Simulation summary

According to r²SCAN, oxygen-vacancy–sulfur complex near the interface of an amorphous HfO₂ film on amorphous InGaZnO₄ (0.0 Å into the amorphous HfO2 from interface 1) (remark: one site in one model; one charge is only metastable; the glass itself may hold the carrier; the passivant doesn't stay bonded at the defect; the defect moves or rebonds away from this site; includes a wider rearrangement of the stack; the same calculation in HSE06 missed its lab check) has a (+6/+5) charge transition level above the VBM of amorphous InGaZnO₄ of 2.11 eV.
According to TASK, Al on Ga's site near the interface of amorphous Al2O3 on amorphous InGaZnO4 (1.1 Å into the amorphous InGaZnO4 from interface 1, at a site bonded to 4 O) (remark: one site in one model; one charge is only metastable; the glass itself may hold the carrier; the same calculation in HSE06 missed its lab check) has a (+1/0) charge transition level above the VBM of amorphous InGaZnO₄ of -0.10 eV.
At the TASK level, O-deficient site (V_O) with 2 Cl added, close to the a-SiO₂/a-InGaZnO₄ interface (1.3 Å into the amorphous InGaZnO4 from interface 1) (remark: one site in one model; a metastable level in HSE06; includes a wider rearrangement of the stack; its depth differs with its charge; the same calculation in HSE06 missed its lab check) shows a (+2/+1) charge transition level above the VBM of amorphous InGaZnO₄ of 1.20 eV.